r²SCAN's bands fitted to HSE06's (with spin-orbit coupling) predicts that Lu2WO6 (space group P2/c) has a HSE06 band gap of the underlying bands, including spin–orbit coupling of 4.67 eV.
r²SCAN's bands fitted to HSE06's (with spin-orbit coupling) predicts that MoTe2 (space group R3m, #160) has a HSE06 band gap of the underlying bands, including spin–orbit coupling of 0.87 eV.
r²SCAN's bands fitted to HSE06's (with spin-orbit coupling) predicts that Cu2ZnGeTeS3 (space group P1, #1) (temperature: 900, bands: hse06, carriers: electrons, doping: 19) has a HSE06 band gap of the underlying bands, including spin–orbit coupling of 1.47 eV.
r²SCAN's bands fitted to HSE06's (with spin-orbit coupling) gives AgZn2AlTe4 (space group I-42m, #121) a HSE06 band gap of the underlying bands, including spin–orbit coupling of 1.98 eV.
r²SCAN's bands fitted to HSE06's (with spin-orbit coupling) predicts that ZnInAsTe (space group R3m, #160) has a HSE06 band gap of the underlying bands, including spin–orbit coupling of 0.71 eV.
r²SCAN's bands fitted to HSE06's (with spin-orbit coupling) gives Al2TeSe2 (space group I4_1md, #109) a HSE06 band gap of the underlying bands, including spin–orbit coupling of 3.14 eV.
r²SCAN's bands fitted to HSE06's (with spin-orbit coupling) gives cuprite Cu2O a HSE06 band gap of the underlying bands, including spin–orbit coupling of 1.85 eV.
r²SCAN's bands fitted to HSE06's (with spin-orbit coupling) gives orthorhombic BeSiN2 a HSE06 band gap of the underlying bands, including spin–orbit coupling of 6.51 eV.